Calculated properties

Task: estimate the r2SCAN+D3(BJ) result for Si substituting for As in ZrPt5As [P4/mmm] (1 in 4).
Answer: D(E) averaged from about 0.4 eV below to about 0.4 eV above E_F 0.366 states/eV per atom

Q: What does HSE06 give for Ti on the Nb site (14-fold site) in orthorhombic C1 Ga1 Nb3 [Cmcm, No. 63] (1 in 18)?
A: The D(E) averaged from about 0.4 eV below to about 0.4 eV above E_F is 0.350 states/eV per atom.

Q: What does PBEsol give for a neutral H interstitial in Cu6InSi [Pmm2] (32-atom cell)?
A: The D(E) averaged from about 0.4 eV below to about 0.4 eV above E_F is 0.268 states/eV per atom.

Q: What does EAM (force field) give for monoclinic Mo10 Ta1 [C2/m, No. 12]?
A: The lowest optical phonon frequency at Γ (imaginary shown as negative) is 133.1 cm^-1.